Simulation summary

Formula & Symmetry & Method & Result \\
\hline
K$_{4}$Ac$_{3}$PuO$_{8}$ & R-3m & r²SCAN+U & mean net atomic charge of K from Bader analysis 0.81 e; mean net atomic charge of Ac from Bader analysis 2.16 e; mean net atomic charge of Pu from Bader analysis 2.03 e; mean net atomic charge of O from Bader analysis -1.47 e \\
Ba$_{3}$InB$_{9}$O$_{18}$ & P6$_{3}$/m & r²SCAN & C11 173 GPa; C12 58.2 GPa; C13 29.8 GPa; C33 63.5 GPa; C44 18.7 GPa \\
Y$_{4}$Ni$_{3}$RuSi$_{4}$ & P-4m2 & r²SCAN & bulk modulus B$_{0}$ 102 GPa \\
C$_{7}$H$_{13}$NO$_{4}$ & Pc & r²SCAN+rVV10 & shortest H–O bond length 0.97 Å; shortest H–N bond length 1.02 Å; shortest C–H bond length 1.09 Å; shortest C–O bond length 1.24 Å \\
ordered LaSb$_{0.5}$P$_{0.5}$ & P4/mmm & r²SCAN+rVV10 & formation energy -1.58 eV atom⁻¹ \\
BaPt$_{3}$In$_{2}$ & P6/mmm & r²SCAN & R at λ = 450 nm 48 %; R at λ = 550 nm 64 %; R at λ = 633 nm 69 %; R at λ = 650 nm 69 % \\
CaCu$_{4}$As$_{2}$ & P4$_{2}$/mnm & r²SCAN & L* value 77; redness (a*) -2; CIELAB b* 6; chroma in the CIE L*a*b* colour space 6 \\
Sr$_{2}$Ca(AsO$_{4}$)$_{2}$ & R-3m & r²SCAN shifted to the HSE06 gap & lowest photon energy with direct absorption coefficient α$_{dir}$ ≥ 1 μm⁻¹ 6.48 eV; computed blueshift of the absorption onset from the bandgap 0.33 eV; lowest photon energy with direct absorption coefficient α$_{dir}$ ≥ 10 μm⁻¹ 7.03 eV; optical absorption coefficient for vertical transitions at a wavelength of 589 nm 0.00 per μm; maximum theoretical PV efficiency for a 0.5-micrometer-thick absorber (direct absorption only) 0.0 % \\
beta-MoSi$_{2}$ & - & r²SCAN & hole effective mass in the ab plane 0.54 m_e; m$_{h}$* (∥ c) 0.45 m_e \\
SrIrSb & C2/m & r²SCAN+rVV10 & principal component of the electric field gradient at the strontium site -5.98 ×10²¹ V/m²; η$_{Q}$(Sr) 0.18; magnitude of the Sr quadrupole coupling constant 44.1 MHz; highest zero-field quadrupole resonance frequency of the Sr nuclei 7.33 MHz; principal component of the electric field gradient at the antimony site 23.4 ×10²¹ V/m²; η$_{Q}$(Sb) 0.28 \\
Dy$_{2}$MgGe$_{2}$ & P4/mbm & r²SCAN & formation energy -0.88 eV atom⁻¹ \\
Y$_{4}$Ir$_{7}$Ga$_{6}$ & Im-3m & r²SCAN & 4d-projected local density of states at the Fermi level per eV per yttrium atom 0.31; 5d-projected local density of states at the Fermi level per eV per iridium atom 0.50; 4s-projected local density of states at the Fermi level per eV per gallium atom 0.025; 4p-projected local density of states at the Fermi level per eV per gallium atom 0.39 \\
ScMnRhPd & F-43m & r²SCAN with spin–orbit coupling & orbital magnetic moment of manganese with spins along the a axis 0.005 μB; orbital magnetic moment of rhodium with spins along the a axis 0.018 μB; orbital magnetic moment of palladium with spins along the a axis 0.014 μB \\
Sr3In2(SeO3)6 & R-3c & r²SCAN shifted to the HSE06 gap & n(0) 1.78; electronic dielectric constant 3.18; real refractive index (589 nm) 1.81; long-wavelength Δn 0.109; Δn at 589 nm 0.117; Abbe number 39 \\
Ag$_{2}$CrF$_{6}$ & P-1 & r²SCAN+U & electronic DOS at the Fermi energy 0.084 per eV per atom \\
V4W2C3As3 & C2/c & r²SCAN & 3d-projected local density of states at the Fermi level per eV per vanadium atom 1.12; 5d-projected local density of states at the Fermi level per eV per tungsten atom 0.55; 2p-projected local density of states at the Fermi level per eV per carbon atom 0.067; 4s-projected local density of states at the Fermi level per eV per arsenic atom 0.014; 4p-projected local density of states at the Fermi level per eV per arsenic atom 0.16 \\